Computed values

formula	space group	method	result
Tl2TeS8	P-1	r2SCAN + spin-orbit coupling	valence spin splitting 0.00 meV; valence spin splitting coefficient α 0.00 eV Å; conduction spin splitting 0.00 meV; conduction spin splitting coefficient α 0.00 eV Å
PbRe2O8	P31m	r2SCAN + spin-orbit coupling	valence spin splitting 0.00 meV; valence spin splitting coefficient α 0.07 eV Å; conduction spin splitting 0.00 meV
Rb3KBe2F8	P-3m1	r2SCAN + spin-orbit coupling	valence spin splitting 0.00 meV; valence spin splitting coefficient α 0.00 eV Å; conduction spin splitting 0.00 meV; conduction spin splitting coefficient α 0.00 eV Å
CsScP2Se3S4	C2	r2SCAN + spin-orbit coupling	valence spin splitting 11 meV; valence spin splitting coefficient α 0.15 eV Å; conduction spin splitting 0.00 meV; conduction spin splitting coefficient α 0.14 eV Å
BaZnOS (barium zinc oxysulfide)	P3m1	r2SCAN + spin-orbit coupling	valence spin splitting 140 meV; conduction spin splitting 0.00 meV
descloizite (lead zinc vanadate hydroxide)	-	r2SCAN + spin-orbit coupling	valence spin splitting 0.00 meV; valence spin splitting coefficient α 0.00 eV Å; conduction spin splitting 0.00 meV; conduction spin splitting coefficient α 0.00 eV Å
Na(H2SO4)3(HSO4)	P1	r2SCAN + spin-orbit coupling	valence spin splitting 1 meV; conduction spin splitting 0.00 meV
K2SrI2Cl2	I4/mmm	r2SCAN + spin-orbit coupling	valence spin splitting 0.00 meV; valence spin splitting coefficient α 0.00 eV Å; conduction spin splitting 0.00 meV; conduction spin splitting coefficient α 0.00 eV Å
LiYAuGa	F-43m	r2SCAN + spin-orbit coupling	valence spin splitting 41 meV; conduction spin splitting 0.00 meV; conduction spin splitting coefficient α 0.05 eV Å
LaTeCl	Pnma	r2SCAN + spin-orbit coupling	valence spin splitting 0.00 meV; valence spin splitting coefficient α 0.00 eV Å; conduction spin splitting 0.00 meV; conduction spin splitting coefficient α 0.00 eV Å
NaTl3Cr2O8	P-3m1	r2SCAN + spin-orbit coupling	valence spin splitting 0.00 meV; valence spin splitting coefficient α 0.00 eV Å; conduction spin splitting 0.00 meV; conduction spin splitting coefficient α 0.00 eV Å
Na2AcIrH8	P-3m1	r2SCAN + spin-orbit coupling	valence spin splitting 0.00 meV; valence spin splitting coefficient α 0.00 eV Å; conduction spin splitting 0.00 meV; conduction spin splitting coefficient α 0.00 eV Å
C15H16O2	P2_1	r2SCAN + spin-orbit coupling	valence spin splitting 0.00 meV; conduction spin splitting 0.00 meV
Na2HfGeSe4	P2/m	r2SCAN + spin-orbit coupling	valence spin splitting 0.00 meV; valence spin splitting coefficient α 0.00 eV Å; conduction spin splitting 0.00 meV; conduction spin splitting coefficient α 0.00 eV Å
Zn2(BO3)(OH)·H2O	P1	r2SCAN + spin-orbit coupling	valence spin splitting 6 meV; conduction spin splitting 0.00 meV
Rb2Pt3S4	Fmmm	r2SCAN + spin-orbit coupling	valence spin splitting 0.00 meV; valence spin splitting coefficient α 0.00 eV Å; conduction spin splitting 0.00 meV; conduction spin splitting coefficient α 0.00 eV Å